Simulation summary

At the r²SCAN+rVV10 level, the P42/nmc tetragonal modification of Hf₀.₅Zr₀.₅O₂ (-2% biaxial strain relative to the polar phase's (101) plane, lowest-energy orientation for this phase, one Hf₁₆Zr₁₆O₆₄ SQS cell) shows an average Born effective charge of Hf of 5.32 e, an average Born effective charge of Zr of 5.40 e and an average Born effective charge of O of -2.68 e. According to r²SCAN+rVV10, m-phase HfO₂ (P21/c), uncompensated V_O site fraction 6.25% (Hf₃₂O₆₀ supercell, zero stress) has an average Born effective charge of Hf of 4.97 e and an average Born effective charge of O of -2.65 e.